Simulation summary

Crystal & Symmetry & Functional & Energy of the lowest non-altermagnetic order relative to the lowest altermagnetic order [meV per magnetic atom] & Mean altermagnetic band splitting [eV] & Maximum altermagnetic splitting ΔE$_{max}$ [eV] \\
\hline
CuO & C2/c & r2SCAN+U & 1.6 & 0.077 & 0.43 \\